Relaxed structures from a DFT study of the reaction MoI4* → MoI3* + I* on Si-terminated Mo3Si(110) precovered with 7.4 Cl per nm²

They can include metastable forms and reference structures, such as a clean host or a free molecule. Learned potentials proposed many of the starting structures, and made any amorphous part.

A slab (Cl10Mo48Si24), relaxed in rev-vdW-DF2 with the first 32 atoms held:
82
Lattice="11.9807 0 0 -3.9936 11.2955 0 0 0 25" pbc="T T F"
Si 5.99 0 6
Si 9.984 1.412 6
Si 1.997 2.824 6
Si 5.99 4.236 6
Si -1.997 5.648 6
Si 1.997 7.06 6
Si 5.99 8.472 6
Si -1.997 9.884 6
Mo 0.499 0.706 6.865
Mo 3.494 0.706 6.865
Mo -0.499 3.53 6.865
Mo 8.486 3.53 6.865
Mo 4.493 6.354 6.865
Mo 7.488 6.354 6.865
Mo 0.499 9.178 6.865
Mo 3.494 9.178 6.865
Mo 7.987 0.706 7.729
Mo 5.99 2.118 7.729
Mo 3.994 3.53 7.729
Mo 1.997 4.942 7.729
Mo 0 6.354 7.729
Mo -1.997 7.766 7.729
Mo 7.987 9.178 7.729
Mo 5.99 10.589 7.729
Mo 1.498 2.118 8.594
Mo 10.483 2.118 8.594
Mo 6.489 4.942 8.594
Mo 9.485 4.942 8.594
Mo 2.496 7.766 8.594
Mo 5.491 7.766 8.594
Mo -1.498 10.589 8.594
Mo 1.498 10.589 8.594
Si 4.004 1.393 9.44
Si 8.003 2.804 9.414
Si -0.007 4.251 9.424
Si 3.982 5.65 9.448
Si 7.998 7.064 9.447
Si 0.008 8.457 9.407
Si 3.988 9.9 9.419
Si 11.958 0.009 9.46
Mo 5.454 3.437 10.285
Mo 2.536 3.592 10.341
Mo 1.435 6.267 10.342
Mo -1.442 6.429 10.349
Mo -2.55 9.133 10.319
Mo 6.52 9.233 10.332
Mo 9.403 0.623 10.394
Mo 6.583 0.805 10.396
Mo 2 0.709 11.139
Mo 0.057 2.152 11.107
Mo 9.986 3.527 11.134
Mo 7.955 4.919 11.09
Mo 5.977 6.352 11.118
Mo 2.008 9.185 11.083
Mo -0.034 10.58 11.088
Mo 4.017 7.779 11.153
Mo 8.404 7.695 12.037
Mo -0.378 8.001 12.01
Mo 4.402 2.073 12.063
Mo 3.519 4.999 12.079
Mo 7.581 10.62 12.065
Mo 7.682 2.406 12.216
Mo 0.371 4.725 12.154
Mo 4.3 10.319 12.177
Si 1.923 11.239 12.644
Si 10.078 1.447 12.653
Si 5.892 4.218 12.651
Si 9.936 5.618 12.654
Si 2.032 7.024 12.683
Si 2.042 2.807 12.882
Si 6.052 8.417 12.86
Si -2.026 9.853 12.857
Cl 0.82 7.876 14.318
Cl 10.975 0.567 14.383
Cl 5.005 0.813 14.368
Cl 9.032 6.487 14.393
Cl -0.082 4.747 14.492
Cl 4.015 10.389 14.511
Cl 7.891 2.479 14.56
Cl 2.003 2.347 14.93
Cl 5.888 7.78 14.863
Cl -1.855 10.079 14.941
